Calculated properties

r2SCAN+rVV10 gives ordered TiTe1.5S0.5 (Pm, No. 6) an elastic stiffness constant C44 of 13.4 GPa, an elastic stiffness constant C55 of 10.1 GPa, an elastic stiffness constant C66 of 36.0 GPa, an elastic stiffness constant C15 of -3.5 GPa, an elastic stiffness constant C25 of 3.8 GPa and an elastic stiffness constant C35 of -0.4 GPa.

r2SCAN+rVV10 gives CdSb2 (P-3m1, No. 164) an elastic stiffness constant C11 of 79.6 GPa, an elastic stiffness constant C12 of 27.1 GPa, an elastic stiffness constant C13 of 40.0 GPa, an elastic stiffness constant C33 of 67.1 GPa, an elastic stiffness constant C44 of 28.4 GPa and an elastic stiffness constant C14 of -15.1 GPa.

r2SCAN meta-GGA gives PtIn3 (Cmcm) an elastic stiffness constant C44 of 38.0 GPa, an elastic stiffness constant C55 of 59.3 GPa and an elastic stiffness constant C66 of 22.9 GPa.

r2SCAN meta-GGA predicts that TaZrHf2N4 (P2/m, No. 10) has an elastic stiffness constant C11 of 498 GPa, an elastic stiffness constant C12 of 169 GPa, an elastic stiffness constant C13 of 212 GPa, an elastic stiffness constant C22 of 498 GPa, an elastic stiffness constant C23 of 212 GPa and an elastic stiffness constant C33 of 438 GPa.

r2SCAN+U gives orthorhombic CrPrO3 an elastic stiffness constant C11 of 265 GPa, an elastic stiffness constant C12 of 97.9 GPa, an elastic stiffness constant C13 of 156 GPa, an elastic stiffness constant C22 of 349 GPa, an elastic stiffness constant C23 of 132 GPa and an elastic stiffness constant C33 of 331 GPa.

r2SCAN+U+rVV10 gives VNCl4 (P-1, No. 2) an elastic stiffness constant C45 of -0.9 GPa, an elastic stiffness constant C46 of -1.1 GPa and an elastic stiffness constant C56 of -3.1 GPa.

r2SCAN meta-GGA predicts that BaRb2P4O12 (I-4, No. 82) has an elastic stiffness constant C16 of -2.8 GPa.

r2SCAN+rVV10 predicts that MnFeSe4 (P2/m) has an elastic stiffness constant C44 of 12.2 GPa, an elastic stiffness constant C55 of 12.8 GPa, an elastic stiffness constant C66 of 38.0 GPa, an elastic stiffness constant C15 of 7.6 GPa, an elastic stiffness constant C25 of -7.8 GPa and an elastic stiffness constant C35 of -0.3 GPa.

r2SCAN meta-GGA predicts that Sn4Mg7La3 (C2/m, No. 12) has an elastic stiffness constant C11 of 111 GPa, an elastic stiffness constant C12 of 27.0 GPa, an elastic stiffness constant C13 of 19.8 GPa, an elastic stiffness constant C22 of 102 GPa, an elastic stiffness constant C23 of 40.3 GPa and an elastic stiffness constant C33 of 77.5 GPa.

r2SCAN+rVV10 gives Tm2Te5O13 (P-1, No. 2) an elastic stiffness constant C11 of 156 GPa, an elastic stiffness constant C12 of 27.3 GPa, an elastic stiffness constant C13 of 19.0 GPa, an elastic stiffness constant C22 of 105 GPa, an elastic stiffness constant C23 of 19.1 GPa and an elastic stiffness constant C33 of 86.5 GPa.

r2SCAN+U gives melilite-type CoBa2Si2O7 an elastic stiffness constant C11 of 144 GPa, an elastic stiffness constant C12 of 76.3 GPa, an elastic stiffness constant C13 of 64.8 GPa, an elastic stiffness constant C33 of 135 GPa, an elastic stiffness constant C44 of 42.5 GPa and an elastic stiffness constant C66 of 45.1 GPa.

r2SCAN+rVV10 gives Zr2BiSe6 (C2/m, No. 12) an elastic stiffness constant C44 of 15.4 GPa, an elastic stiffness constant C55 of 22.9 GPa, an elastic stiffness constant C66 of 17.1 GPa, an elastic stiffness constant C15 of 12.7 GPa, an elastic stiffness constant C25 of 1.2 GPa and an elastic stiffness constant C35 of 15.3 GPa.